Computed values

At the HSE06 level, L12 Cu$_3$Zn(111) (6.3 Å thick layer) shows a calculated E$_g$ of 0.00 eV.
According to HSE06, KFeAgF$_6$(100) (space group C2) (5.9 Å thick layer) has a calculated E$_g$ of 3.09 eV.
At the HSE12 level, the (110) surface of Y5IrZn4 (space group P4/mmm) (9.9 Å film) shows a calculated E$_g$ of 0.00 eV.
According to r2SCAN+D3(BJ)-ATM, CsRhSe$_2$(11-20) (space group P-3m1) (5.8 Å thick layer) has a calculated E$_g$ of 0.00 eV.